Within r2SCAN, Al3NiRu (P3m1) is found to have a mass per unit volume of 5.497 g/cc, an average nearest-neighbor distance of 2.480 angstrom, a length of lattice vector a of 4.087 angstrom, a cell length c of 5.028 angstrom and an average of the 11 shortest interatomic distances from the Ru site of 2.601 angstrom.

LaTeO (Cmce) was studied in r2SCAN, where its mass per unit volume equals 6.586 g/cc, its average nearest-neighbor distance equals 2.554 angstrom, its length of lattice vector a equals 14.12 angstrom, its b-axis lattice constant equals 6.357 angstrom, its cell length c equals 6.349 angstrom and its average Te-site bond length (first coordination sphere) equals 2.793 angstrom.

Within r2SCAN, K2SnI6 (P4/mnc) is found to have a mass per unit volume of 4.164 g/cc, an average nearest-neighbor distance of 3.076 angstrom, a length of lattice vector a of 7.900 angstrom, a cell length c of 12.25 angstrom and a minimum distance from Sn to any other atom of 2.877 angstrom.

MgAgZn2Se4 (C2) was studied in r2SCAN, where its mass per unit volume equals 4.909 g/cc and its average nearest-neighbor distance equals 2.480 angstrom.

Within r2SCAN, ZnVAlO4 (Imma) (opposite spins on successive (110) layers) is found to have a mass per unit volume of 4.911 g/cc and an average nearest-neighbor distance of 1.934 angstrom.

Al8N7As (Fmm2) was studied in r2SCAN, where its mass per unit volume equals 3.493 g/cc, its average nearest-neighbor distance equals 1.922 angstrom, its length of lattice vector a equals 6.422 angstrom, its b-axis lattice constant equals 12.88 angstrom, its cell length c equals 8.938 angstrom and its average of the 4 shortest interatomic distances from the N site equals 1.923 angstrom.

Sc3Pd2Hg (P4/mmm) was studied in r2SCAN, where its mass per unit volume equals 7.967 g/cc, its average nearest-neighbor distance equals 2.876 angstrom and its average of the 8 shortest interatomic distances from the Pd site equals 2.852 angstrom.

Within r2SCAN, In3Al2P5 (R3m) is found to have a mass per unit volume of 3.906 g/cc, an average nearest-neighbor distance of 2.436 angstrom, a length of lattice vector a of 4.049 angstrom, a cell length c of 49.70 angstrom and an average of the 4 shortest interatomic distances from the P site of 2.483 angstrom.

Li2MgSnTe4 (I-4) was studied in PBEsol, where its mass per unit volume equals 4.299 g/cc, its average nearest-neighbor distance equals 2.731 angstrom, its length of lattice vector a equals 6.442 angstrom, its cell length c equals 12.42 angstrom and its average of the 4 shortest interatomic distances from the Sn site equals 2.766 angstrom.

Within r2SCAN, Zr2W3TiC6 (P4mm) is found to have a mass per unit volume of 10.59 g/cc, an average nearest-neighbor distance of 2.181 angstrom, a length of lattice vector a of 3.165 angstrom, a cell length c of 13.37 angstrom and an average of the 6 shortest interatomic distances from the Zr site of 2.251 angstrom.

Pd4Ni (R-3m) (spins alternating (11-20) planes) was studied in r2SCAN, where its mass per unit volume equals 11.23 g/cc and its average nearest-neighbor distance equals 2.635 angstrom.

Hg4Zn2Se5Te (P3m1) was studied in r2SCAN, where its mass per unit volume equals 7.125 g/cc, its average nearest-neighbor distance equals 2.607 angstrom, its length of lattice vector a equals 4.283 angstrom and its average of the 4 shortest interatomic distances from the Hg site equals 2.684 angstrom.

ordered SnS0.25Te0.75 (R3m) was studied in PBEsol, where its mass per unit volume equals 6.144 g/cc, its average nearest-neighbor distance equals 2.882 angstrom, its length of lattice vector a equals 8.711 angstrom, its cell length c equals 10.98 angstrom and its average Sn-site bond length (first coordination sphere) equals 2.968 angstrom.

Within r2SCAN, Ta2FeIr3 (Cmmm) is found to have a mass per unit volume of 18.84 g/cc, an average nearest-neighbor distance of 2.665 angstrom, a length of lattice vector a of 3.855 angstrom, a b-axis lattice constant of 11.91 angstrom, a cell length c of 3.818 angstrom and an average of the 12 shortest interatomic distances from the Ta site of 2.773 angstrom.

Ga2TeSe (P3m1) (P3m1 order with 33% unlike pairs) was studied in HSE06+D3, where its mass per unit volume equals 5.140 g/cc, its average nearest-neighbor distance equals 2.506 angstrom, its length of lattice vector a equals 3.924 angstrom and its cell length c equals 33.53 angstrom.

CdMg5Se6 (P3m1) was studied in HSE06, where its mass per unit volume equals 3.665 g/cc, its average nearest-neighbor distance equals 2.579 angstrom, its length of lattice vector a equals 4.229 angstrom, its cell length c equals 20.70 angstrom and its average of the 4 shortest interatomic distances from the Se site equals 2.589 angstrom.

Within r2SCAN, Zr4Li (C2/m) is found to have a mass per unit volume of 5.720 g/cc, an average nearest-neighbor distance of 2.901 angstrom, a length of lattice vector a of 11.26 angstrom, a b-axis lattice constant of 3.273 angstrom, a cell length c of 7.905 angstrom and a lattice angle β of the conventional cell of 132.2 degrees.

Within r2SCAN, Sr2GeTe4 (P2_1/m) is found to have a mass per unit volume of 5.033 g/cc, an average nearest-neighbor distance of 2.808 angstrom, a length of lattice vector a of 7.617 angstrom, a b-axis lattice constant of 7.663 angstrom, a cell length c of 8.976 angstrom and a lattice angle β of the conventional cell of 107.2 degrees.

In2Ge3S3Te3 (R3m) was studied in r2SCAN+rVV10, where its mass per unit volume equals 5.580 g/cc, its average nearest-neighbor distance equals 2.693 angstrom, its length of lattice vector a equals 3.987 angstrom, its cell length c equals 60.08 angstrom and its average In-site bond length (first coordination sphere) equals 2.827 angstrom.

Ge2BiSbTe5 (P1) was studied in r2SCAN, where its mass per unit volume equals 6.256 g/cc, its average nearest-neighbor distance equals 2.820 angstrom, its length of lattice vector a equals 7.474 angstrom, its b-axis lattice constant equals 7.503 angstrom, its cell length c equals 11.63 angstrom and its average of the 6 shortest interatomic distances from the Ge site equals 3.083 angstrom.

Within r2SCAN, CsMg2Hg2As3 (Pmmm) is found to have a mass per unit volume of 6.112 g/cc, an average nearest-neighbor distance of 2.836 angstrom, a length of lattice vector a of 4.463 angstrom, a b-axis lattice constant of 4.484 angstrom, a cell length c of 10.96 angstrom and an average of the 8 shortest interatomic distances from the Hg site of 2.965 angstrom.

Within r2SCAN, V7Ag (Im-3m) is found to have a mass per unit volume of 7.059 g/cc, an average nearest-neighbor distance of 2.608 angstrom, a length of lattice vector a of 6.023 angstrom and an average of the 8 shortest interatomic distances from the Ag site of 2.608 angstrom.

Within rVV10, C13H17I2N5O2Pt (P-1) is found to have a mass per unit volume of 2.497 g/cc, an average nearest-neighbor distance of 1.219 angstrom, a length of lattice vector a of 7.182 angstrom, a b-axis lattice constant of 11.97 angstrom, a cell length c of 11.97 angstrom and an average I-site bond length (first coordination sphere) of 2.760 angstrom.

FeSi-type chromium monosilicide ([110] axis strained uniaxially by -3%) was studied in r2SCAN, where its mass per unit volume equals 5.701 g/cc, its average nearest-neighbor distance equals 2.276 angstrom, its shortest center-to-vertex distance in the Cr coordination polyhedron equals 2.257 angstrom, its maximum distance from Cr to its first-shell neighbors equals 2.830 angstrom and its average lateral strain equals 0.795 %. Measurements on unstrained CrSi (cubic, P213) find a density of 5.43 g/cm³ (theoretical density).